DFT results

1. 180° polarization domain wall on the (010) plane of orthorhombic HfO2 (space group No. 29, Pca2_1), with the tetragonal pattern reversed and the polar layers in register, which is locally Pbca, strained across the polar axis by 0% along a and +1.5% along b: r2SCAN+rVV10 (remark: not checked against measurements) domain wall formation energy (DWE) -23.4 mJ/m², wall-migration barrier for the entire wall advancing one step, each O staying in its own cation tetrahedron 612.5 mJ/m², critical field for rigid domain-wall motion at 0 K with oxygen remaining in its cation tetrahedron 42 MV/cm, change in polarization across the wall, with oxygen staying in its cation tetrahedron 103.8 μC cm⁻², domain-wall expansion (wall-normal) -3 pm
2. bare (010) surface of NiSi (space group Pnma, b < a and b < c), C atom (bonded to 3 H and N) of intact adsorbed HNEtMe, adsorption density 0.89 nm⁻²: PBEsol ΔSCF on r2SCAN+rVV10 geometries (remark: not checked against measurements; the thin slab distorts; the surface is metastable, as it has a lower form) core-level C 1s binding-energy shift (relative to C bonded to 3 H and N in gaseous HNEtMe, after adding the adsorbate-free surface's work function) -0.27 eV
3. additional F atom in a-WSi2, in one cell, at the highest saddle of the easiest endless path, with nearby atoms Si 1.76, Si 1.98, W 2.45 Å away, without zero-point energy: PBEsol on rescaled r2SCAN geometries (remark: not checked against measurements; a cell of the glass isn't fully settled; for H in metallic glasses such barriers are mostly above the measured ones; a learned potential made the glass) permeation activation energy (per atom, referenced to gas-phase F2) -0.05 eV, diffusion activation energy 1.95 eV
4. Ru(10-11) with adsorbed CH3CH2CHCH2: rev-vdW-DF2 (remark: this method missed its lab check on binding energies) ΔG_ads (harmonic approximation, 200 °C, 10 Pa) -0.45 eV, ΔG_ads (harmonic approximation, 300 °C, 10 Pa) -0.17 eV, ΔG_ads (harmonic approximation, 400 °C, 10 Pa) 0.11 eV
5. SiClF(a) → SiCl(a) + F(a) on the Si-terminated (111) face of NiSi2: optB88-vdW//rev-vdW-DF2 (remark: not checked against measurements) surface reaction energy ΔE, each adsorbate in its own cell -0.14 eV
6. the gas-phase dissociation Se(SiMe3)F⁺ → SeF + SiMe3⁺: ωB97M-V//ωB97X-D3(BJ) (remark: not checked against measurements) dissociation energy at 0 K 0.98 eV
7. clean Si(100)-p(2×2) with buckled dimers, surface Si atom (bonded to 3 Si, and to O of the adsorbate; 0.4 Å below the adsorbate-free surface's top heavy atom) beside intact adsorbed EtCOOH, adsorption density 0.85 nm⁻²: PBEsol ΔSCF on r2SCAN+rVV10 geometries Si 2p3/2 core-level binding energy (CLBE, from the surface's pre-adsorption vacuum level, aligned to one measured peak) 104.72 eV, Si 2p3/2 CLS relative to the substrate component 0.38 eV
8. amorphous In-Ga-Zn oxide (In:Ga:Zn = 1:1:4), Zn atom (bonded to 3 O and 1 H; to 4 O without the defect; 1.75 Å from the defect) at an O vacancy holding two H (charge +2; as one H on metal and a hydroxyl; the missing O was bonded to 1 Ga and 2 Zn; nearest metals Ga at 1.8 Å, Zn at 1.9 Å, Zn at 2.9 Å, Ga at 3.3 Å and Zn at 3.4 Å): r2SCAN (remark: not checked against measurements; a learned potential made the glass; without the cell's charged background, about 0.2 eV higher per unit of positive charge; with the core hole its sign may differ) ΔEB(Zn 1s, initial state) with respect to the pristine-film Zn average 0.78 eV, ΔEB(Zn 1s, initial state) with respect to the same site in the defect-free cell 0.96 eV
9. Hf on Mo's site in free-standing monolayer 2H-MoTe2: r2SCAN+rVV10 (remark: such values missed their lab check) double acceptor level (2−/−) above Ev 1.11 eV, double acceptor level (2−/−) below Ec 0.06 eV, defect level ε(-1/-2) with respect to the vacuum level -3.96 eV
10. 4H-SiC (P63mc) with N on 2.78% of the Si sites (1.3×10²¹ cm⁻³), periodic array of neutral dopants, site beside 4 C (quasi-cubic), at the undoped r2SCAN lattice, site symmetry m, no spin-orbit coupling: TASK on r2SCAN geometries (remark: not checked against measurements; another form is close in energy, and other methods may prefer it; the valence band edge is ill-defined) shift of the lowest minority-spin VBM-derived level upon doping -0.342 eV, VBM spectral weight in the lowest of its split levels (minority spin) 17 %, doping-induced energy shift of the second-lowest VBM sublevel, minority spin 0.020 eV, VBM spectral weight in the second lowest of its split levels (minority spin) 48 %, shift on doping of the third-lowest level into which the valence band edge splits (minority spin) 0.653 eV, spectral weight of the third-lowest level into which the valence band edge splits (minority spin) 24 %
11. reaction SiFBrI2(g) → SiFBrI(g) + I(g): r2SCAN-D4//ωB97X-D3(BJ) (remark: not checked against measurements) BDE at 0 K 2.93 eV
12. gas-phase ion-pair formation e⁻ + GeH2(vinyl) → GeH2⁻ + C2H3⁺ + e⁻: PBE0-D3(BJ)//ωB97X-D3(BJ) (remark: not checked against measurements) minimum energy thermochemically required for the reaction at 0 K 10.17 eV
13. aniline adsorbed on Ir(111), with a quarter layer of O in fcc hollows (2×2), undissociated, 0.98 molecules/nm²: vdW-DF2 (remark: a bond of the surface opens) minimum C-O distance between adsorbate C and surface O 1.42 angstrom
14. aqueous [Zr(O2)(H2O)6]²⁺, dodecahedral, singlet, ligand bound by 2 O; ligand, in any protonation state: peroxide: B3LYP-D4/C-PCM with 12 explicit outer waters average Zr–O(ligand) bond length 2.050 angstrom, mean Zr–O(aqua) distance 2.271 angstrom, H-bond count with outer waters (solute as donor) 11, number of H-bonds accepted by the solute from the outer waters 3
15. gas-phase dissociative electron attachment e⁻ + Nb(O)Me2 → Nb(O)Me⁻ + CH3: CCSD(T)//ωB97X-D3(BJ) (remark: not checked against measurements; some of this molecule's thresholds have a large triples correction; a ground state's spin is unsure) minimum energy thermochemically required for the reaction at 0 K 1.97 eV
16. a-Si3N4 with 4.3 NH2/nm² and 4.3 NH/nm², C atom (bonded to 2 H and 2 C; one of 2 alike) of intact adsorbed BuNH2, adsorption density 0.86 nm⁻²: PBEsol ΔSCF on r2SCAN+rVV10 geometries (remark: not checked against measurements; one small patch, and a learned potential made the glass; the surface is metastable, as it has a lower form; a bond of the surface opens) core-level C 1s binding-energy shift (relative to C bonded to 2 H and 2 C in gaseous BuNH2, 1.52 and 1.52 Å from its heavy neighbours) -0.59 eV
17. Si dangling bond back-bonded to two Si and one O near the HfSiO4/Si(001) interface, 0.6 Å into the Si from interface 2, the lower (001) face of Si against HfSiO4, total charge 0, reaction: Si• + HF → Si-F + H: HSE06 (remark: one path at one site in one model; the released atom ends up bonded, not free; an end point may not be fully relaxed; the path dips below its start; not checked against measurements) reaction energy -0.65 eV
18. amorphous InGaZnO4 with 6.9 OH per nm², O atom (in CO; bonded to C, and to Zn of the surface) of reacted CO (turned into CHO2 (with OH from the slab, on In and Zn)), coverage 0.86 per nm²: HSE06 ΔSCF on r2SCAN+rVV10 geometries (remark: not checked against measurements; one small patch, and a learned potential made the glass; the surface is metastable, as it has a lower form; other products may be lower) O 1s core-level shift with respect to C-bound O in gaseous CO -5.39 eV
19. the reaction Pt(MeCp)(CH3)3(g) + SiH2Cl2(g) → PtSi(s) + cyclo[C(CH2)CHCHCHCH](g) + 3/2 C2H4(g) + 2 H2(g) + 2 HCl(g): ωB97M-V with measured sublimation enthalpies and rev-vdW-DF2's formation energy of the solid (remark: this method missed its lab check) ΔH_rxn(298 K) 1.00 eV
20. copper dialuminide (CuAl2) in I4/mcm, unsupported (110) film with a thickness of 0.57 nm, made, atomic layers: 5, termination: Al on both faces, as-cut spacing to next Al layer: 1.35 Å, adsorbate: ordered N on top face, coverage: 4.9 atoms/nm²: PBEsol on rescaled r2SCAN geometries (remark: this method missed its lab check on elements' work functions) (Φ_top + Φ_bottom)/2 4.26 eV
21. 4H-silicon carbide, complex formed by the C self-interstitial and substitutional As on the Si site, 4H polytype, charge 0, spin 1/2, on the hexagonal site of Si, about Cs symmetry, nucleus: As with 4 C at 1.77 to 1.93 Å, part of the defect, 1.77 Å from the atom with the most spin: r2SCAN on HSE06 geometries (remark: the isotropic part lacks core polarization; in a test radical the isotropic part was over 25% off the all-electron value) isotropic hyperfine coupling to arsenic-75 -51.3 MHz, axial hyperfine interaction parameter b for ⁷⁵As (where A∥ = a + 2b) -5.36 MHz
22. fluorinated hexagonal wurtzite (P6_3mc) ZnO(10-10) with 11.9 F/nm², reaction Zn* + 2 F* + HBr(g) → Zn vacancy + ZnFBr(g) + HF(g) at a top Zn atom (originally bonded to 4 F and 1 O), surface area of 1.34 nm² per cell: r2SCAN+rVV10 (remark: this method missed its lab check on which materials etch; the surface is metastable, as it has a lower form) overall reaction energy, normalized per atom removed 1.92 eV
23. the gas-phase reaction Ta(NtBu)(NEt2)3 + H2O → Ta(NtBu)(NEt2)2(OH) + HNEt2: transition-state theory on ωB97M(2)//PBE0-D3(BJ) (remark: not checked against measurements; the reactants first form a complex; the barrier from the reactants' complex may be much higher) log10 of the pseudo-first-order rate constant in s⁻¹ at 100 Pa of co-reactant and 200 °C 1.8, log10 of the pseudo-first-order rate constant in s⁻¹ at 100 Pa of co-reactant and 300 °C 1.8, log10 of the pseudo-first-order rate constant in s⁻¹ at 100 Pa of co-reactant and 400 °C 1.8
24. dissociation step SiBr3N(CH3)2(a) → N(CH3)2(a) + SiBr3(a) on the Si-terminated (10-11) slab of hexagonal MoSi2: harmonic transition-state theory on RPBE//rev-vdW-DF2 (remark: a lower path, on which other bonds change too, may exist; the reactant is unbound in this method, so this means little) log10(k1/s⁻¹), forward step, T = 200 °C -4.5, log10(k1/s⁻¹), forward step, T = 300 °C -1.4, log10(k1/s⁻¹), forward step, T = 400 °C 0.7
25. additional Cl atom in a-Ti37Al27C36, in one cell, at the highest saddle of the easiest endless path, with nearby atoms Al 2.22, Al 2.26, Ti 2.35, Al 2.54 Å away, without zero-point energy: PBEsol on rescaled r2SCAN geometries (remark: not checked against measurements; for H in metallic glasses such barriers are mostly above the measured ones; a learned potential made the glass) permeation activation energy (per atom, referenced to gas-phase Cl2) 1.68 eV
26. N–Kr pair (neutral atoms, isolated), lowest-energy state found, classical scattering from the repulsive branch, as a function of c.m. collision energy: scalar-relativistic CCSD(T) (remark: not checked against measurements; less sure, as one determinant describes the pair poorly) momentum-transfer cross section at 1000 eV 0.688 Å², momentum-transfer cross section at 3000 eV 0.300 Å²
27. free-standing ZrO2 slab (parent phase: non-polar orthorhombic Pbcn, orientation: (100), cation layers: 6), H2O adsorbed on both surfaces at 1 per 29 Å² each, indexed to lattice parameters 5.0, 5.6 and 5.2 Å: HSE06 on r2SCAN+rVV10 geometries (remark: not checked against measurements; the Pbcn crystal isn't quite a minimum; sensitive to the arrangement of H) magnitude of the vacuum potential step across the slab 0.00 eV, ionization potential change ΔI compared with the bare slab (bulk valence band top to vacuum level, both faces averaged) -0.89 eV
28. amorphous Al2O3 with 7.2 OH per nm², isopropoxodimethylaluminium adsorbed on a full inhibitor layer of acetic acid (bound by AcOH + OH* → C2H3O2* + H2O; 5.4 per nm²), 1.11 nm² cell: ωB97M-V//r2SCAN+rVV10 (remark: not checked against measurements; one patch of a glass that a learned potential made; the reference layer relaxed to a lower form; the slab has a lower form) molecular E_ads, negative for exothermic adsorption -1.54 eV
29. gaseous Mn(O2CH)2, name: bis(formato)manganese: B2GP-PLYP-D3(BJ)//ωB97X-D3(BJ) (remark: not checked against measurements; spin-contaminated) VIE 10.68 eV
30. a-InGaZnO (In:Ga:Zn = 2:1:1), O atom (neighbours Ga at 1.84 Å (which has 4 O), Zn at 2.19 Å (4 O), In at 2.26 Å (5 O), In at 2.35 Å (5 O); 2.91 Å from the defect) at an O vacancy (charge 0; the missing O was bonded to 2 In, 1 Ga and 1 Zn; nearest metals Ga at 1.7 Å, In at 2.0 Å, In at 2.2 Å, Zn at 2.2 Å and Zn at 3.1 Å): HSE06 on r2SCAN geometries (remark: such values missed their lab check; a learned potential made the glass; it may ionize in a larger cell) ¹⁷O C_Q 4.04 MHz, quadrupole asymmetry parameter η 0.70
31. the gas-phase dissociative ionization e⁻ + SiH2(NH2) → SiH2 + NH2⁺ + 2 e⁻: B2GP-PLYP-D3(BJ)//ωB97X-D3(BJ) (remark: not checked against measurements) minimum energy thermochemically required for the reaction at 0 K 14.57 eV
32. gas-phase DEA reaction CrO2Cl2 + e⁻ → CrO2Cl⁻ + Cl: B2GP-PLYP-D3(BJ)//ωB97X-D3(BJ) (remark: not checked against measurements; the double hybrid and the other functionals disagree) minimum energy thermochemically required for the reaction at 0 K 1.30 eV